Simulation summary

| compound | symmetry | case | method | remark | computed E_gap [eV] | observed |
|---|---|---|---|---|---|---|
| orthorhombic Al2AuTi3 | Cmmm | - | SCAN+rVV10 | - | 0.0 | - |
| monoclinic AcCN2F | P21/m | - | HISS | - | 5.2 | - |
| trigonal NiRh2 | P-3m1 | - | DFT-HSE06 | - | 0.0 | - |
| As | Imma | - | rev-vdW-DF2 | - | 0.0 | As (amorphous): band gap = 1.18 eV (300 K) |
| heterogenite (HCoO2) | R-3m | (10-10) slab, d_slab = 4.9 Å | DFT (LDA) | - | 0.0 | - |
| monoclinic Ti6CN2O3 | C2/m | - | DFT-HSE06 | - | 0.0 | - |
| cubic BiHgBaNa | F-43m | (110) slab, d_slab = 5.7 Å | DFT-HSE06 | - | 1.2 | - |
| tetragonal GaAu2CaGe | P4/nmm | (100) slab, d_slab = 8.6 Å | DFT-r2SCAN | - | 0.0 | - |
| Heusler SnNiRh2 | - | (110) slab, d_slab = 8.6 Å | DFT-PBEsol | - | 0.0 | - |
| tetragonal TlNi3Y2Ge4 | P-4m2 | - | HSE12 | - | 0.0 | - |
| monoclinic VSi2O6 | C2/c | (001) slab, d_slab = 5.0 Å | DFT-HSE06 | - | 3.0 | - |
| orthorhombic Cs2Se3 | Cmc21 | - | HSE06@PBE | - | 1.6 | - |
| In2PdSr2 | - | (001) film, slab thickness of about 11 Å, surface indexed in the ordered cell | TASK | - | 0.0 | - |
| orthorhombic Cu2Au3 | Immm | (001) slab, d_slab = 22.5 Å | DFT-HSE06 | - | 0.0 | - |
| CaGe2As2 | R-3m | sheet, 1 layer | DFT-HSE06 | - | 1.3 | - |
| orthorhombic RbH2OF | Pnma | (010) slab, d_slab = 4.1 Å | DFT-HSE06 | doubtful: the cells may differ in a second way, such as a distortion that only some of them made, so their differences needn't come from the stated change | 6.6 | - |